Calculated properties

compound & symmetry & system & theory & result \\
\hline
Al$_2$CO & R$\bar{3}$m & temp. 600 K & r²SCAN & lattice thermal conductivity 7.5 W/(m K); isotopically pure lattice thermal conductivity 7.5 W/(m K); lattice thermal conductivity κ$_L$ for 100 nm grains 6.4 W/(m K); lattice heat diffusivity 2.0 mm²/s; constant-volume volumetric heat capacity ρc_v 3.71 MJ/(m³ K); anharmonic phonon linewidth as a percentage of phonon frequency (weighted by heat capacity) 3.3 \\
B$_6$GaO$_{18}$ScSr$_6$ & R$\bar{3}$ & temp. 300 K & r²SCAN & κ$_L$ along a 2.4 W/(m K); b-axis lattice thermal conductivity 2.4 W/(m K); lattice thermal conductivity along [001] 3.2 W/(m K) \\
NaNdO$_8$S$_2$ & P$\bar{1}$ & temp. 300 K & r²SCAN & κ$_L$ along a 1.7 W/(m K); b-axis lattice thermal conductivity 1.5 W/(m K); lattice thermal conductivity along [001] 1.4 W/(m K) \\
Ba$_5$Nb$_4$O$_{15}$ & P$\bar{3}$m1 & temp. 300 K & r²SCAN & κ$_L$ along a 2.9 W/(m K); b-axis lattice thermal conductivity 2.9 W/(m K); lattice thermal conductivity along [001] 2.1 W/(m K) \\
BaCr$_2$O$_4$ & Pmmn & temp. 600 K & r2SCAN+U & lattice thermal conductivity 7.4 W/(m K); isotopically pure lattice thermal conductivity 7.5 W/(m K); lattice thermal conductivity κ$_L$ for 100 nm grains 6.3 W/(m K); lattice heat diffusivity 2.6 mm²/s; constant-volume volumetric heat capacity ρc_v 2.86 MJ/(m³ K); anharmonic phonon linewidth as a percentage of phonon frequency (weighted by heat capacity) 1.8 \\
Nd₃NiAlS₇ & P6₃, no. 173 & at 600 kelvin & r²SCAN & lattice thermal conductivity 0.99 W/(m K); isotopically pure lattice thermal conductivity 0.99 W/(m K); lattice thermal conductivity κ$_L$ for 100 nm grains 0.84 W/(m K); lattice heat diffusivity 0.53 mm²/s; constant-volume volumetric heat capacity ρc_v 1.85 MJ/(m³ K); anharmonic phonon linewidth as a percentage of phonon frequency (weighted by heat capacity) 4.9 \\
Ta2Co2AlSb & I-42d & at 300 K & r²SCAN & lattice thermal conductivity 17 W/(m K); isotopically pure lattice thermal conductivity 17 W/(m K); lattice thermal conductivity κ$_L$ for 100 nm grains 8.5 W/(m K); lattice heat diffusivity 7.5 mm²/s; constant-volume volumetric heat capacity ρc_v 2.29 MJ/(m³ K); anharmonic phonon linewidth as a percentage of phonon frequency (weighted by heat capacity) 0.53 \\
BaP$_3$ & P2$_1$/c & temp. 600 K & r2SCAN+rVV10 & lattice thermal conductivity 0.96 W/(m K); isotopically pure lattice thermal conductivity 0.96 W/(m K); lattice thermal conductivity κ$_L$ for 100 nm grains 0.81 W/(m K); lattice heat diffusivity 0.60 mm²/s; constant-volume volumetric heat capacity ρc_v 1.61 MJ/(m³ K); anharmonic phonon linewidth as a percentage of phonon frequency (weighted by heat capacity) 4.4 \\
Ba2YInSe5 & Cmc21 & at 300 K & r2SCAN+rVV10 & lattice thermal conductivity 1.7 W/(m K); isotopically pure lattice thermal conductivity 1.8 W/(m K); lattice thermal conductivity κ$_L$ for 100 nm grains 1.3 W/(m K); lattice heat diffusivity 1.3 mm²/s; constant-volume volumetric heat capacity ρc_v 1.35 MJ/(m³ K); anharmonic phonon linewidth as a percentage of phonon frequency (weighted by heat capacity) 1.5 \\
SrWON2 & Pca21 & at 300 K & r²SCAN & lattice thermal conductivity 5.8 W/(m K); isotopically pure lattice thermal conductivity 5.8 W/(m K); lattice thermal conductivity κ$_L$ for 100 nm grains 4.5 W/(m K); lattice heat diffusivity 2.4 mm²/s; constant-volume volumetric heat capacity ρc_v 2.45 MJ/(m³ K); anharmonic phonon linewidth as a percentage of phonon frequency (weighted by heat capacity) 1.6 \\
AsGePZn & I2$_1$2$_1$2$_1$ & temp. 600 K & r²SCAN & κ$_L$ along a 10 W/(m K); b-axis lattice thermal conductivity 11 W/(m K); lattice thermal conductivity along [001] 10 W/(m K) \\
S$_4$Ta & C2/c & temp. 300 K & r2SCAN+rVV10 & lattice thermal conductivity 7.0 W/(m K); isotopically pure lattice thermal conductivity 7.0 W/(m K); lattice thermal conductivity κ$_L$ for 100 nm grains 4.2 W/(m K); lattice heat diffusivity 4.3 mm²/s; constant-volume volumetric heat capacity ρc_v 1.61 MJ/(m³ K); anharmonic phonon linewidth as a percentage of phonon frequency (weighted by heat capacity) 0.92 \\